Simulation summary

O vacancy with 2 H atoms added near the interface between HfSiO4 and Si(001), 0.4 Å into the amorphous HfSiO4 from interface 1, the upper (001) face of Si against HfSiO4; HISS (remark: one site in one model; a lower structure may be missing; its depth differs with its charge; not checked against measurements); binding energy (positive if bound) relative to 2 free H atoms (charge +2 before and after): 5.68 eV; binding energy (positive if bound) relative to 2 free H atoms (Fermi level at the VBM of Si): 5.68 eV
N vacancy with 2 H atoms added near the interface between Si3N4 and Si(001), 3.7 Å into the amorphous Si3N4 from interface 1; HSE06 (remark: one site in one model; not checked against measurements); binding energy (positive if bound) relative to 2 free H atoms (charge 0 before and after): 4.06 eV
V_N–2H complex near the interface of Si3N4 on the polar GaN faces, 1.4 Å into the amorphous Si3N4 from interface 2, the N face, (000-1), of GaN against Si3N4; HSE06 (remark: one site in one model; the passivant doesn't stay bonded at the defect; not checked against measurements); binding energy (positive if bound) relative to 2 free H atoms (Fermi level at the VBM of GaN): 9.43 eV; binding energy (positive if bound) relative to 2 free H atoms (Fermi level at mid-gap of GaN): 6.22 eV
Si vacancy with added 2 H near the interface of SiO2 on Si0.75Ge0.25(001) strained to Si, 0.9 Å into the Si0.75Ge0.25 from interface 1; HISS (remark: one site in one model; the defect moves or rebonds away from this site; includes a wider rearrangement of the stack; not checked against measurements); binding energy (positive if bound) relative to 2 free H atoms (charge 0 before and after): 6.12 eV; binding energy (positive if bound) relative to 2 free H atoms (Fermi level at the VBM of Si0.75Ge0.25): 6.12 eV; binding energy (positive if bound) relative to 2 free H atoms (Fermi level at mid-gap of Si0.75Ge0.25): 6.12 eV; binding energy (positive if bound) relative to 2 free H atoms (Fermi level at the CBM of Si0.75Ge0.25): 5.74 eV
an O vacancy with added 2 H near the interface of amorphous ZrO2 on amorphous SiO2, 1.2 Å into the amorphous ZrO2 from interface 1; HISS (remark: one site in one model; not checked against measurements); binding energy (positive if bound) relative to 2 free H atoms (charge +1 before and after): 4.84 eV; binding energy (positive if bound) relative to 2 free H atoms (charge 0 before and after): 5.94 eV; binding energy (positive if bound) relative to 2 free H atoms (Fermi level at the CBM of amorphous ZrO2): 5.94 eV
O-vacancy–2H complex near the interface of an orthorhombic Hf0.5Zr0.5O2(100) layer on amorphous SiO2, 3.0 Å into the orthorhombic Hf0.5Zr0.5O2 from interface 1; HSE06 (remark: one site in one model; a nearby site is lower; a lower state of another sort isn't counted; not checked against measurements); binding energy (positive if bound) relative to 2 free H atoms (charge +2 before and after): 4.42 eV
near-interface O vacancy complexed with 2 H atoms at Al2SiO5/GaN(0001), 0.8 Å into the amorphous Al2SiO5 from interface 1, the Ga face, (0001), of GaN against Al2SiO5; HSE06 (remark: one site in one model; not checked against measurements); binding energy (positive if bound) relative to 2 free H atoms (Fermi level at the CBM of GaN): 4.71 eV
complex of one oxygen vacancy and 2 hydrogen atoms near the a-La2O3/a-SiO2 interface, 6.0 Å into the amorphous SiO2 from interface 1; HSE06 (remark: one site in one model; the passivant doesn't stay bonded at the defect; includes a wider rearrangement of the stack; an unsure charge correction; not checked against measurements); binding energy (positive if bound) relative to 2 free H atoms (Fermi level at the VBM of amorphous La2O3): 8.48 eV